PBEsol predicts that CoPdNi₃ (space group Imm2) has a V/N of 11.3 Å³ per atom.

BEEF-vdW predicts that Ca₃LaInSnGe₄ (space group Pm) has a V/N of 25.8 Å³ per atom.

r2SCAN predicts that Ba₂RhAgN (space group P4/mmm) has a V/N of 25.3 Å³ per atom.

PET-OMat-S (machine-learned potential) gives TaMn₅ (space group Cmmm) a V/N of 12.4 Å³ per atom.

r2SCAN gives ordered CoAl₁.₅Ga₀.₅ (space group Pn-3m) a V/N of 14.7 Å³ per atom.

r2SCAN predicts that W₂C (space group P-31m) has a V/N of 12.5 Å³ per atom.

PBEsol gives FeCoNi3 (space group I4mm) a V/N of 10.5 Å³ per atom.

r2SCAN gives Na₃Li₃ZnNi₂O₆ (space group P31m) a V/N of 10.5 Å³ per atom.